According to DD-r2SCAN, In_Hf–Ti_Hf in m-HfO₂ (in its lowest form at each charge) (remark: the pair may not be bound; the supercell may bias an open shell's anisotropy; not checked against measurements) has a dΔE_f/dε for (001) in-plane biaxial strain (positive in tension), q = -2, εF = 0 at the VBM of -56 meV/% and a first derivative of the defect formation energy with respect to tensile strain, [100] uniaxial stress, q = -2, Fermi level pinned at the top of the valence band of -95 meV/%.